Simulation summary

| compound | theory | interface energy per unit area [J/m²] |
|---|---|---|
| NiSb on AlGaN2(000-1) | r²SCAN | 2.01 |
| MoP on Ga2AsSb(001) | r²SCAN | 1.15 |
| ZrRuSi on diamond(001) | r²SCAN | 3.75 |
| NbGe2 on ZnO(000-1) | r²SCAN | 1.70 |
| Sb on InGaP2(110) | r²SCAN | 0.59 |
| YZn12 on Si(110) | r²SCAN | 0.87 |
| NbRh3 on SiGe(001) | r²SCAN | -0.41 |
| Ga on GaP(110) | r²SCAN | 0.82 |
| La5Si3 on Si(001), with Zn segregation | r²SCAN | 0.07 |
| NiGe on GaAs(110) | r²SCAN | 1.18 |
| TiNi on 3C-SiC(001) | r²SCAN | 1.50 |
| NbAl3 on Si(001) | r²SCAN | 1.32 |
| TaB on InAlP2(001) | r²SCAN | 1.60 |
| V3Ge on GaP(001) | r²SCAN | 0.01 |
| Pt3In on AlGaN2(0001) | r²SCAN | 0.88 |
| TiSe on GaN(0001) | r²SCAN | 0.24 |
| BeCu on SiGe(001) | r²SCAN | 1.21 |
| Nb3In on α-Ga2O3(11-20) | r²SCAN | -2.16 |
| V3Ir on AlN(10-10) | r²SCAN | 2.30 |
| Hf5Ge3 on BAs(001) | r²SCAN | 0.72 |
| ScNiGa2 on Si(001) | r²SCAN | 0.82 |
| Ni2Si on Si(111), with Ga segregation | r²SCAN | 0.45 |
| NbZn3 on 4H-SiC(000-1) | r²SCAN | 1.69 |
| Ca3Au on GaSb(001) | r²SCAN | -1.32 |